First-principles data

transition-state theory on HSE06-D3(BJ)//r2SCAN+rVV10 gives MoO2Cl2 adsorbed on a full inhibitor layer of ethanol (bound by EtOH + OH* → C2H5O* + H2O; 4.5 per nm²), less one molecule per cell, on hydroxylated (-111) surface of monoclinic ZrO2, with 4.5 bridging OH groups per nm² (in-plane cell area 1.33 nm², pressure of the gas 10 Pa) (remark: not checked against measurements; with estimated vibrations) a log10 of the equilibrium site occupancy (fraction of sites) by the intact molecule at 400 °C, neglecting reactions of 0.0. transition-state theory on r2SCAN+rVV10 predicts that MoCl5 adsorbed on a full inhibitor layer of (dimethylamino)dimethyl(octyl)silane (bound by SiMe2(nOct)(NMe2) + H* → SiC10H23* + C2H7N; 2.7 per nm²), less one molecule per cell, on amorphous Al2O3 with 7.2 OH per nm² (1.11 nm² cell, gas at 10 Pa) (remark: not checked against measurements; energies may be too low, as the slab itself rearranged; it binds more strongly between the inhibitors; one patch of a glass that a learned potential made; rates may be too high at low temperature; the slab has a lower form; with estimated vibrations) has a log10 of the equilibrium site occupancy (fraction of sites) by the intact molecule at 400 °C, neglecting reactions of -7.1. transition-state theory on optB88-vdW//r2SCAN+rVV10 gives butyltrihydroxysilane adsorbed on OH-terminated amorphous HfO2 (6.7 OH nm⁻²) (in-plane cell area 1.19 nm², pressure of the gas 10 Pa) (remark: not checked against measurements; one patch of a glass that a learned potential made) a log10 of the equilibrium site occupancy (fraction of sites) by the intact molecule at 250 °C, neglecting reactions of 0.0. transition-state theory on rev-vdW-DF2//r2SCAN+rVV10 predicts that (cyclopentadienyl)tris(dimethylamido)hafnium adsorbed on a full inhibitor layer of benzenethiol (bound by PhSH + NH2* → C6H5S* + NH3; 3.4 per nm²) on non-crystalline Si3N4 with 4.3 surface NH2 and 4.3 surface NH per square nanometer (in-plane cell area 1.16 nm², pressure of the gas 10 Pa) (remark: not checked against measurements; one patch of a glass that a learned potential made; the slab has a lower form; with estimated vibrations) has a log10 of the equilibrium site occupancy (fraction of sites) by the intact molecule at 250 °C, neglecting reactions of -9.7. transition-state theory on HSE06-D3(BJ)//r2SCAN+rVV10 predicts that Mo(CO)6 adsorbed on a full inhibitor layer of 2,2,6,6-tetramethyl-3,5-heptanedione (enol) (bound by Hthd + OH* → C11H19O2* + H2O; 1.4 per nm²), less one molecule per cell, on OH-terminated amorphous SiO2 (4.1 OH nm⁻²) (in-plane cell area 1.45 nm², pressure of the gas 10 Pa) (remark: not checked against measurements; one patch of a glass that a learned potential made; the slab has a lower form; with estimated vibrations) has a log10 of the equilibrium site occupancy (fraction of sites) by the intact molecule at 250 °C, neglecting reactions of -4.5. transition-state theory on rev-vdW-DF2//r2SCAN+rVV10 predicts that dicarbonyl(methylcyclopentadienyl)(nitrosyl)molybdenum adsorbed on a full inhibitor layer of butanethiol (bound by BuSH → C4H9S* + ½ H2; 5.9 per nm²) on bare Mo(110) (1.54 nm² cell, gas at 10 Pa) (remark: not checked against measurements; with estimated vibrations) has a log10 of the equilibrium site occupancy (fraction of sites) by the intact molecule at 250 °C, neglecting reactions of -11.1. transition-state theory on r2SCAN+rVV10 gives bis(tert-butylimido)bis(dimethylamido)molybdenum adsorbed on a full inhibitor layer of bis(dimethylamino)dimethylsilane (bound by SiMe2(NMe2)2 → SiC4H12N* + C2H6N*; 1.1 per nm²) on bare TiN(100) slab (in-plane cell area 1.78 nm², pressure of the gas 10 Pa) (remark: not checked against measurements; with estimated vibrations) a log10 of the equilibrium site occupancy (fraction of sites) by the intact molecule at 250 °C, neglecting reactions of -8.0. transition-state theory on r2SCAN+rVV10 gives MoO2Cl2 adsorbed on a full inhibitor layer of butanethiol (bound by BuSH + OH* → C4H9S* + H2O; 2.7 per nm²) on OH-terminated amorphous TiO2 (4.1 OH nm⁻²) (in-plane cell area 1.46 nm², pressure of the gas 10 Pa) (remark: not checked against measurements; one patch of a glass that a learned potential made; with estimated vibrations) a log10 of the equilibrium site occupancy (fraction of sites) by the intact molecule at 400 °C, neglecting reactions of -4.0. transition-state theory on r2SCAN+rVV10 gives tricarbonyl(trimethylenemethane)ruthenium adsorbed on a full inhibitor layer of N,N-dimethylaniline (bound by PhNMe2 → C8H10N* + ½ H2; 1.9 per nm²), less one molecule per cell, on pristine Ru(0001) (in-plane cell area 1.57 nm², pressure of the gas 10 Pa) (remark: not checked against measurements; with estimated vibrations) a log10 of the equilibrium site occupancy (fraction of sites) by the intact molecule at 250 °C, neglecting reactions of -3.8. transition-state theory on optB88-vdW//r2SCAN+rVV10 gives tricarbonyl(trimethylenemethane)ruthenium adsorbed on a full inhibitor layer of hexanethiol (bound by HexSH → C6H13S* + ½ H2; 6.1 per nm²) on pristine Cu(111) (in-plane cell area 1.48 nm², pressure of the gas 10 Pa) (remark: not checked against measurements; with estimated vibrations) a log10 of the equilibrium site occupancy (fraction of sites) by the intact molecule at 250 °C, neglecting reactions of -10.9. transition-state theory on r2SCAN+rVV10 predicts that RuO4 adsorbed on bare W(110) (1.13 nm² cell, gas at 10 Pa) (remark: a lower, reacted state exists) has a log10 of the equilibrium site occupancy (fraction of sites) by the intact molecule at 250 °C, neglecting reactions of 0.0. transition-state theory on r2SCAN+rVV10 predicts that HfCl4 adsorbed on pristine Pt(111) (in-plane cell area 1.07 nm², pressure of the gas 10 Pa) (remark: its electronic state is in doubt) has a log10 of the equilibrium site occupancy (fraction of sites) by the intact molecule at 250 °C, neglecting reactions of 0.0.